Within ωB97M(2) with measured sublimation enthalpies, the reaction Rh(acac)3(g) + 3/2 Al(CH3)3(g) → Rh(s) + 3/2 Al(acac)(CH3)2(g) + 3/2 Hacac(g) + 3/4 C2H4(g) (Hacac: acetylacetone (enol), acac: acetylacetonate) (remark: the same calculation in ωB97M-V missed its lab check) is found to have a reaction enthalpy at 298 K of -3.07 eV.

Within PBEsol ΔSCF on r2SCAN+rVV10 geometries, a C atom (in C4H4S; bonded to H and 2 C, and to Mo of the surface; C-C 1.43 to 1.44 Å, C-surface Mo 2.25 Å) of reacted thiophene (rearranged) on bare Mo(110) (coverage 0.89 per nm²) (remark: not checked against measurements; other products may be lower) is found to have a core-level C 1s binding-energy shift (relative to C bonded to H and 2 C in gaseous thiophene, after adding the adsorbate-free surface's work function) of -1.41 eV.

the reaction 2 Al(CH3)2Cl(g) + 1/2 [CoCl2]2(g) + H2(g) → Co(s) + 2 Al(CH3)Cl2(g) + 2 CH4(g) was studied in optB88-vdW//rev-vdW-DF2 (remark: this method missed its lab check, putting depositions too far uphill), where its electronic reaction energy equals -3.96 eV, its reaction free energy with each gas at 1 bar (200 °C) equals -3.76 eV, its reaction free energy with each gas at 1 bar (300 °C) equals -3.75 eV and its reaction free energy with each gas at 1 bar (400 °C) equals -3.74 eV.

Within HSE06-D3(BJ)//r2SCAN+rVV10, the reaction SiH2Cl2(g) → SiH2Cl* + Cl* (dissociative adsorption) at the two atoms of one dimer (bare Si and bare Si) on otherwise hydrogen-covered Si0.75Ge0.25(001)-(2×1) surface (2.41 nm² cell) (remark: not checked against measurements; one random arrangement of the alloy) is found to have an adsorption energy before reaction (negative if bound) of -0.52 eV and a reaction energy (from the separated reactants to the product) of -2.57 eV.